Calculated properties

At the DFT-r2SCAN level, pentaniobium trisilicide [No. 140] shows a superconducting gap variation across the Fermi surface (r2SCAN, SOC-corrected where applicable) of 28 %, a clean-limit London penetration depth (r2SCAN, with any spin-orbit correction) of 80 nm, a clean-limit coherence length (r2SCAN, with any SOC correction) of 218 nm, a λ_ep⟨(ħω)²⟩ in r²SCAN, including any correction for spin–orbit coupling of 302 meV² and a logarithmic average phonon frequency ω_log in r2SCAN, including any spin-orbit correction of 21.8 meV.
At the full matrix elements in PBEsol, on HSE06's bands level, BeGeN2 [No. 115] (carriers: holes) shows a hole mobility calculated with full matrix elements of 150 cm²/(V s).